DFT results

DFT (r2SCAN) run on orthorhombic AgAuZn3 in Pnma finished: computed Eg (with SOC) = 0.00 eV
DFT (r2SCAN) run on V2WPt5 in Pbam finished: computed Eg (with SOC) = 0.00 eV
hybrid DFT (HSE06) run on trigonal Au2Bi2KLa in P-3m1 finished: computed Eg (with SOC) = 0.00 eV
DFT (r2SCAN) run on rhombohedral LiNa4Pa3S8 in R-3m finished: computed Eg (with SOC) = 0.00 eV
DFT (r2SCAN) run on tetragonal Al2BaIr2 in P4/nmm finished: computed Eg (with SOC) = 0.00 eV
DFT (r2SCAN) run on Pd5PtAs in P4/mmm finished: computed Eg (with SOC) = 0.00 eV
hybrid DFT (HSE06) run on tetragonal AsInPd5 in P4/mmm finished: computed Eg (with SOC) = 0.00 eV
DFT (r2SCAN) run on Rb4CaPu3O8 in R-3m finished: computed Eg (with SOC) = 0.00 eV
DFT (r2SCAN) run on tetragonal BiCaGa2 in P4/mmm finished: computed Eg (with SOC) = 0.00 eV
hybrid DFT (HSE06) run on hexagonal BiCuYb in P63mc finished: computed Eg (with SOC) = 0.00 eV
DFT (r2SCAN) run on orthorhombic AuSr2 in Pnma finished: computed Eg (with SOC) = 0.00 eV
DFT (r2SCAN) run on trigonal AuGa3Y2 in P3m1 finished: computed Eg (with SOC) = 0.00 eV
DFT (r2SCAN) run on Ba8SrPt4 in C2/m finished: computed Eg (with SOC) = 0.00 eV
DFT (r2SCAN) run on tetragonal AgAu7Ba2 in P-4m2 finished: computed Eg (with SOC) = 0.00 eV
r²SCAN+rVV10 run on monoclinic K2STeTl in P21/m finished: computed Eg (with SOC) = 0.00 eV
r²SCAN+rVV10 run on Na3MnNp2Te6 in C2/m finished: computed Eg (with SOC) = 0.00 eV
DFT (r2SCAN) run on hexagonal Hf5SSn3 in P63/mcm finished: computed Eg (with SOC) = 0.00 eV
DFT (r2SCAN) run on orthorhombic Sn3Sr2Zn in Pmm2 finished: computed Eg (with SOC) = 0.00 eV
DFT (r2SCAN) run on monoclinic AlGa2Ta2 in C2/c finished: computed Eg (with SOC) = 0.00 eV
hybrid DFT (HSE06) run on trigonal Ag2ScSn2Y in P3m1 finished: computed Eg (with SOC) = 0.00 eV
DFT (r2SCAN) run on hexagonal ordered W0.5Mo0.5Ru3 in P-6m2 finished: computed Eg (with SOC) = 0.00 eV
DFT (r2SCAN) run on Li2ZnSn in Fm-3m finished: computed Eg (with SOC) = 0.00 eV
r²SCAN+rVV10 run on BaCaSb in P4/nmm finished: computed Eg (with SOC) = 0.00 eV
DFT (r2SCAN) run on hexagonal Mg3Rh2RuSn3 in P-62m finished: computed Eg (with SOC) = 0.00 eV